DFT results

trigonal C5Si2VW2 (P3m1, trigonal)
functional: PBEsol
remark: without LO-TO splitting
highest Γ-point phonon frequency: 790 cm-1